{"compound": "half-Heusler DyPtBi", "method": "LDA (VWN)", "total magnetic moment per atom [Bohr magnetons per atom]": 1.61}
{"compound": "Fe5CrO8", "space_group": "P2/m", "method": "r²SCAN", "total magnetic moment per atom [Bohr magnetons per atom]": 0.71}
{"compound": "WCoIr", "space_group": "Imma", "method": "GGA-PBEsol", "total magnetic moment per atom [Bohr magnetons per atom]": 0.33}
{"compound": "Fe9Co5Ni2", "space_group": "P4/mmm", "system": "-1.2% uniaxial strain along [100]", "method": "GGA-PBEsol", "total magnetic moment per atom [Bohr magnetons per atom]": 2.14}
{"compound": "ordered ReS1.25Se0.75", "space_group": "P3m1", "system": "on the lattice of W4S5Se3", "method": "PBE+D3(BJ)", "total magnetic moment per atom [Bohr magnetons per atom]": 0.06}
{"compound": "KCoF3", "space_group": "P4/mmm", "method": "HSEsol", "total magnetic moment per atom [Bohr magnetons per atom]": 0.00}
{"compound": "MnSe2O6", "space_group": "P21/c", "system": "-1.5% uniaxial strain along [001]", "method": "r²SCAN", "total magnetic moment per atom [Bohr magnetons per atom]": 0.33}
{"compound": "TaMnPtAl", "space_group": "F-43m", "method": "r²SCAN", "total magnetic moment per atom [Bohr magnetons per atom]": 0.22}
{"compound": "PtNi3", "space_group": "Pmmm", "system": "+2.4% uniaxial strain along [010]", "method": "GGA-PBEsol", "total magnetic moment per atom [Bohr magnetons per atom]": 0.58, "experiment": "unstrained Ni0.75Pt0.25 (alloy): saturation moment per atom = 0.44 μB"}
{"compound": "GdPt4In", "space_group": "F-43m", "system": "+1.5% biaxial strain in the (001) plane", "method": "WC", "total magnetic moment per atom [Bohr magnetons per atom]": 1.16}
{"compound": "Ni", "space_group": "Fm-3m", "method": "GGA-PBEsol", "total magnetic moment per atom [Bohr magnetons per atom]": 0.60, "experiment": "saturation moment per atom = 0.604 μB (fcc, 0 K)"}
{"compound": "Mn2Fe3Ni7", "space_group": "Fmmm", "method": "GGA-PBEsol", "total magnetic moment per atom [Bohr magnetons per atom]": 1.46}